| Crystal | Space group | Functional | Result |
|---|---|---|---|
| CdZn₂HgSe₃Te | Cm | DFT (PBEsol) | mean bond length at the Hg site for 4-fold coordination 2.689 Å; mean bond length at the Zn site for 4-fold coordination 2.507 Å |
| CdHg₃S₂SeTe | Amm2 | DFT (r2SCAN) | mean bond length at the Hg site for 4-fold coordination 2.668 Å |
| BeZn₃HgTe₅ | P1 | hybrid DFT (HSE06) | mean bond length at the Hg site for 4-fold coordination 2.819 Å |
| Cd₂Zn₂Hg₂S₃Se₃ | Cm | DFT (r2SCAN) | mean bond length at the Hg site for 4-fold coordination 2.594 Å; mean bond length at the Zn site for 4-fold coordination 2.442 Å |